formula  space group  system  method  remark  result
HfSnO4  Cmmm, orthorhombic  (1 0 0) face, d_slab = 16.9 Å  MS2  -  ionization potential 7.47 eV
La2Au6SnSiAl2  C2/m, monoclinic  -  LDA  doubtful: it includes the strain energy of another functional's geometry  formation energy -0.56 eV per atom